DFT results

We ran DD-RSH-CAM on an Y atom occupying a Ge lattice site (Y_Ge) in Ge4Se3S in #2 (an ordered alloy, on the 2i site with 1 S + 2 Se neighbours at a mean 2.53 Å) and found that its minimum Y–S interatomic distance in charge state +1 is 2.74 Å and its off-center distance of the Y dopant, charge state +1 is 0.46 Å.